We ran DFT (PBEsol) on CoAl (Pm-3m) (in compression along [111], other stresses relaxed) (remark: past the first instability in r2SCAN) and found that its σ_true (compression positive) at compressive strain ε = 18% is 147.8 GPa, its σ_true (compression positive) at compressive strain ε = 20% is 179.2 GPa, its σ_true (compression positive) at compressive strain ε = 22% is 214.3 GPa, its σ_true (compression positive) at compressive strain ε = 24% is 253.2 GPa, its σ_true (compression positive) at compressive strain ε = 26% is 297.4 GPa and its σ_true (compression positive) at compressive strain ε = 28% is 348.7 GPa.

When zirconium(III) nitride (Fm-3m, No. 225) (under uniaxial compression along [100], all other stress components relaxed) is calculated with DFT (PBEsol) (remark: past the first instability in r2SCAN), the σ_true (compression positive) at compressive strain ε = 26% is 346.0 GPa.